Q: What does HSE06 hybrid DFT give for the (101) surface of HfTi2Ni4Sb4 (space group I-42m) (ending in Ni over TiSb, from the bulk band edges)?
A: The ionization energy is 4.69 eV.

Task: estimate the r²SCAN with HSE06 band edges result for the V(O) defect in Y(SeO3)F (space group P2_1/m, No. 11) (2e site (0.08, 0.25, 0.48)) (remark: further charges may be stable).
Answer: emission width at 300 K (electron capture at charge +1) 0.70 eV

Task: estimate the r²SCAN with HSE06 band edges result for the H(i) defect in rhombohedral samarium oxide fluoride (remark: 4f levels left out).
Answer: transition level above valence band (+1/-1) 3.62 eV and transition level below conduction band (+1/-1) 2.62 eV

Task: estimate the r²SCAN+rVV10 result for a (110) slab of antifluorite dirubidium sulfide (space group Fm-3m, No. 225) (outermost layer Rb2S, subsurface Rb2S).
Answer: filled surface states above valence top 0.20 eV and tensile surface stress averaged over directions 0.2 N/m

Q: What does HSE06 hybrid DFT give for a random alloy of ScTa0.75Nb0.25O4 (space group P2/c, No. 13)?
A: The gaps to the conduction edge at other points (near k = (0.49, 0.31, 0.03)) is 5.74 eV.

Q: What does r²SCAN with HSE06 band edges give for the V(P) defect in 2-manganese tetraphosphide (Wyckoff position 2i (0.3, 0.65, 0.42), at the chemical potential limit that most favours the defect) (remark: further charges may be stable)?
A: The formation energy with Fermi level in mid gap is 2.39 eV.

Q: What does r2SCAN meta-GGA give for the neutral V(Si) defect in ScFeSi (space group Pnma, No. 62) (in the silicon-rich limit)?
A: The defect formation energy is 3.00 eV.

Q: What does PBE0 give for La(Hf)-La(Hf) in monoclinic hafnium dioxide?
A: The binding energy (positive if they attract) (La_Hf(-1) + La_Hf(-1) → La_Hf–La_Hf(-2)) is -0.07 eV.

Task: estimate the r2SCAN meta-GGA result for a (110) slab of Mo5Al22 (space group Fdd2, No. 43) (outermost layer Al (out of 3 Al), subsurface half a plane of Mo, half a plane of Al, Al (out of 3 Al), 3 Al (out of MoAl3), MoAl (out of MoAl3), Al, 3 Al (out of 5 Al), Al (out of MoAl) and MoAl).
Answer: work function 4.32 eV

Q: What does r2SCAN meta-GGA give for the (111) surface of Ba3Ga2N4 (space group Pnna) (ending in Ga over Ba)?
A: The outer atoms move out from slab middle (Ga) is -0.45 Å.

Task: estimate the r²SCAN with HSE06 band edges result for the O(P) defect in ordered GaAs0.875P0.125 (space group F-43m, No. 216).
Answer: zero phonon line (electron capture at charge +1) 0.76 eV, relaxation energy (electron capture at charge +1) 0.06 eV, emission peak if radiative (electron capture at charge +1) 0.70 eV and emission width at 300 K (electron capture at charge +1) 0.13 eV

Q: What does r2SCAN meta-GGA give for the (10-10) surface of La2Zn6Ge3 (space group P-62m) (ending in Ge over La)?
A: The tensile surface stress averaged over directions is 0.2 N/m.